When SrCaSn2Se2S2 (I4/mmm) is calculated with DFT (r2SCAN), the magnetization M is 0.00 μB/atom.
When BeSi4O9 (Cc) is calculated with hybrid DFT (HSE06), the formation energy from the elements is -2.89 eV atom⁻¹.
We ran hybrid DFT (HSE06) on CaSiN2 (I-42d) and found that its computed electronic band gap is 5.42 eV. Experimentally, CaSiN2 (orthorhombic, Pbca) has an optical gap of 4.16 eV (powder, diffuse reflection spectrum).
When Ti7Sn3O20 (Cmmm) is calculated with hybrid DFT (HSE06), the formation energy from the elements is -2.71 eV atom⁻¹.
We ran r²SCAN+U on Ce7Y2Pt2Pa2O24 (Immm) and found that its modulus of elasticity in shear is 74 GPa and its elastic modulus (E) is 195 GPa.
We ran DFT (r2SCAN) on the (112) surface of HfW2B4 (Immm) and found that its electron work function is 4.45 eV.
When KNb8O14 (P63/mmc) is calculated with DFT (r2SCAN), the mean atomic volume is 13.1 Å3/atom.
When the (010) surface of MgHfTa2O8 (C2/c) (against: SiC) is calculated with DFT (r2SCAN), the ionization potential (semilocal DFT) is 7.65 eV and the electron affinity (semilocal DFT) is 2.84 eV.
When the (113) surface of SrLa2Co2ThO8 (P4/nbm) is calculated with DFT (r2SCAN), the valence band maximum below the vacuum level is 4.57 eV.
We ran r²SCAN+rVV10 on AlB2-type TaB2 (P6/mmm) and found that its magnetization M is 0.00 μB/atom.
When Sc2Zr3Pb2B8 (P-6m2) is calculated with DFT (PBEsol), the formation energy from the elements is -0.85 eV atom⁻¹.
We ran hybrid DFT (HSE06) on B2SeS (P21/m) and found that its magnetization M is 0.00 μB/atom.
We ran DFT (r2SCAN) on Mn3Co4Al (I4/mmm) and found that its mean energy for a set of vacant lattice sites is 2.01 eV.
We ran DFT (r2SCAN) on BaHf2N3 (Cmcm) and found that its magnetization M is 0.00 μB/atom.
When BaGeP2 (P41212) is calculated with hybrid DFT (HSE06), the computed electronic band gap is 1.51 eV.
We ran DFT (r2SCAN) on the (001) surface of TiV5W3Ag (Cmme) and found that its electron work function is 3.93 eV.
When CdSi12O24 (Pm) is calculated with DFT (r2SCAN), the magnetization M is 0.00 μB/atom.
We ran hybrid DFT (HSE06) on W2Se3S (P63/mmc) and found that its computed min. direct gap is 1.78 eV and its computed Eg^SOC is 1.40 eV.
When Zr4SnS8 (R-3m) is calculated with DFT (r2SCAN), the calculated density is 3.91 g/cm^3, the energy above the lowest-energy combination of other phases is 65 meV/atom, the atomisation energy per atom is 5.41 eV atom⁻¹ and the density of states at the Fermi level is 0.40 per eV per atom.
When Bi4As3Se (Pm) is calculated with r²SCAN+rVV10, the mean atomic volume is 27.7 Å3/atom.
When LiTi16Ta5C14O9 (P1) is calculated with DFT (r2SCAN), the equilibrium crystal shape (ECS) elongation is 1.06, the degree of flatness of the equilibrium particle shape is 1.23, the percentage area of the main crystallographic form in the equilibrium habit is 26 %, the area-averaged γ of the equilibrium crystal shape (ECS) is 1.51 J/m^2, the formation energy at a particle size of 5 nm is -1.573 eV atom⁻¹ and the sphericity (Wulff construction) is 0.83.
We ran r²SCAN+U on CoGeTeO6 (Cmm2) and found that its magnetization M is 0.00 μB/atom.
When Ti10C9Sb2 (R-3m) is calculated with DFT (r2SCAN), the calculated density is 5.34 g/cm^3, the atomisation energy per atom is 6.63 eV atom⁻¹ and the density of states at the Fermi level is 0.22 per eV per atom.
We ran r²SCAN+rVV10 on Li3Ba4ZrSi4 (P-42m) and found that its mean atomic volume is 27.8 Å3/atom.